An O atom (bonded to 1 In and 3 Zn; 3.10 Å from the defect) at interstitial H (charge -1; as H on metal; nearest metals Zn at 1.6 Å, Zn at 1.7 Å, In at 3.3 Å, Zn at 3.4 Å and Zn at 3.4 Å) in low-density a-InGaZnO4 (ρ = 5.24 g/cm³) was studied in DFT (r2SCAN) (remark: not checked against measurements; a learned potential made the glass; usually not the lowest form at this charge; without the cell's charged background, about 0.2 eV higher per unit of positive charge; with the core hole its sign may differ), where its initial-state O 1s binding-energy shift (relative to its element's mean in the defect-free film) equals 0.15 eV and its initial-state O 1s binding-energy shift (relative to the same atom without the defect) equals -0.23 eV.